{"formula": "Ti2Mo2Ru", "sg": "I4/mmm", "xc": "r2SCAN", "a [angstrom]": 3.106, "c lattice constant [angstrom]": 15.71, "ρ [g/cm3]": 8.516, "average nearest-neighbor distance ⟨dNN⟩ [angstrom]": 2.660}
{"formula": "LaAs2", "sg": "P21/m", "xc": "r2SCAN", "remark": "doubtful", "density of states within about 0.2 eV of the Fermi energy [states/eV per atom]": 0.337}
{"formula": "Sr6SnSiO2", "sg": "Fm-3m", "xc": "r2SCAN", "heat of formation [eV atom⁻¹]": -1.60}
{"formula": "SnZrSiGeO7", "sg": "P1", "xc": "r2SCAN", "volume [Å³/atom]": 13.2}
{"formula": "PbGeSi", "sg": "C2/m", "case": "cell parameters taken from SnGeSi", "xc": "vdW-DF-cx", "density of states within about 0.2 eV of the Fermi energy [states/eV per atom]": 0.105}
{"formula": "HfMn2O6", "sg": "P-31m", "xc": "r2SCAN", "remark": "not the ground state", "heat of formation [eV atom⁻¹]": -2.61}
{"formula": "BaHgSbH", "sg": "P4/nmm", "xc": "PBEsol", "volume [Å³/atom]": 23.7}
{"formula": "BiSe2S3F", "sg": "P1", "xc": "HISS", "computed lowest direct band-gap energy E_dir [eV]": 1.117}
{"formula": "NaBiO2", "sg": "C2/c", "xc": "r2SCAN", "lowest optical phonon frequency at Γ (imaginary shown as negative) [1/cm]": 75.73}
{"formula": "InAlBSb3", "sg": "Pmn21", "xc": "PBEsol", "lowest optical phonon frequency at Γ (imaginary shown as negative) [1/cm]": 30.71}
{"formula": "Zr4CN3", "sg": "Amm2", "case": "cell parameters taken from Nb4CN3", "xc": "r2SCAN", "ρ(300 K) [μΩ-cm]": 42.2}
{"formula": "MAX-phase Hf2AlC", "xc": "PET-OMat-S (machine-learned potential)", "lowest optical phonon frequency at Γ (imaginary shown as negative) [1/cm]": 49.04}
{"formula": "Ag2Cu2InSn", "sg": "I4mm", "case": "cell parameters taken from Pd2Cu2InSn", "xc": "HSE06", "density of states within about 0.2 eV of the Fermi energy [states/eV per atom]": 0.246}
{"formula": "NbIn3", "sg": "I4/mmm", "xc": "r2SCAN", "density of states within about 0.2 eV of the Fermi energy [states/eV per atom]": 0.172, "average vF [10⁵ m/s]": 3.096}
{"formula": "Ga3AlN4", "sg": "R3m", "xc": "r2SCAN", "heat of formation [eV atom⁻¹]": -0.88}
{"formula": "Ca3SnSe4", "sg": "P4/mmm", "case": "under biaxial strain of -2.4% in the (001) plane", "xc": "AM05", "elastic strain energy [meV atom⁻¹]": 13.93, "mean in-plane stress σ∥ (positive = tensile) [GPa]": -3.784}